First-principles data

Formula & Symmetry & Case & Method & Wavenumber below which vibrational modes carry 50% of the heat current [1/cm] & Wavenumber below which vibrational modes carry 90% of the heat current [1/cm] \\
\hline
rhombohedral ZnMg$_3$O$_4$ & R$\bar{3}$m, no. 166 & at a temperature of 600 K & r²SCAN & 177 & 421 \\
SrCa3F8 & Pm-3m & at 300 K & r²SCAN & 87 & 248 \\
trigonal CaSr$_2$Te$_3$ & P$\bar{3}$m1, no. 164 & at a temperature of 600 K & r²SCAN+rVV10 & 55 & 92 \\
BiCr3(BO3)4 & R32 & at 300 K & r²SCAN+U & 82 & 252 \\
LaCuTe2 & P2/m & at 300 K & r²SCAN+rVV10 & 31 & 78 \\
SrCdOS & P63mc & at 300 K & r²SCAN & 51 & 144 \\
monoclinic SbAsTe$_3$ & C2/m, no. 12 & at a temperature of 300 K & r²SCAN+rVV10 & 27 & 87 \\
Nd2Pt2O7 & Fd-3m & at 300 K & r²SCAN & 47 & 153 \\
BaSnOTe & Pnma & at 600 K & r²SCAN+rVV10 & 33 & 94 \\
triclinic calcium pyrovanadate & P$\bar{1}$, no. 2 & at a temperature of 300 K & r²SCAN & 63 & 241 \\
rhombohedral CrSc$_3$Mg$_2$S$_8$ & R$\bar{3}$m, no. 166 & at a temperature of 600 K & r²SCAN & 54 & 146 \\
Ag2NiMnO4 & P2/m & at 300 K & r²SCAN+U & 85 & 254 \\
tetragonal Ga$_2$TeSe$_4$ & I4/m, no. 87 & at a temperature of 600 K & r²SCAN+rVV10 & 40 & 103 \\
Cu2MnCr3Se8 & R-3m & at 300 K & r²SCAN & 45 & 105 \\
orthorhombic ditantalum pentoxide & Pmmn, no. 59 & at a temperature of 300 K & r²SCAN & 90 & 282 \\
monoclinic lanthanum(III) molybdate & C2/c, no. 15 & at a temperature of 300 K & r²SCAN & 44 & 238 \\
Ga(SO$_4$)F & No. 2 & 300 K & r²SCAN & 75 & 217 \\
monoclinic SnZnSbAs & Cc, no. 9 & at a temperature of 300 K & r²SCAN+rVV10 & 32 & 84 \\
rhombohedral SrNiS$_2$O$_8$ & R$\bar{3}$, no. 148 & at a temperature of 600 K & r²SCAN+U & 67 & 218 \\
Ca4N2S & Cmcm & at 600 K & r²SCAN & 84 & 239 \\
tetragonal La$_2$SrS$_2$F$_4$ & I4/mmm, no. 139 & at a temperature of 300 K & r²SCAN & 59 & 147 \\
hexagonal perovskite Nb$_4$Ba$_5$O$_{15}$ & - & at a temperature of 600 K & r²SCAN & 53 & 298 \\
trigonal TaFe$_3$Ba$_3$Si$_2$O$_{14}$ & P321, no. 150 & at a temperature of 600 K & r²SCAN+U & 44 & 270 \\
Cs2Zr(IO3)6 & R-3 & at 300 K & r²SCAN & 28 & 192 \\